Simulation summary

At the r2SCAN level, rhombohedral V₄Nb (R-3m, rhombohedral) shows a density ρ of 6.906 g/cm³, a mean NN distance of 2.590 Å, a unit-cell edge length a of 4.297 Å, a unit-cell parameter c of 13.38 Å and an average distance from the Nb site to its 8 nearest neighbors of 2.667 Å.